We ran LDA on C₁₂H₁₂N₂Te₂ (space group P1̄) (8 GPa) and found that its computed energy band gap is 0.8 eV.
We ran PBEsol on ScSbS (space group P4/nmm) (ε_[001] = +1.5%, uniaxial) and found that its computed energy band gap is 0.0 eV.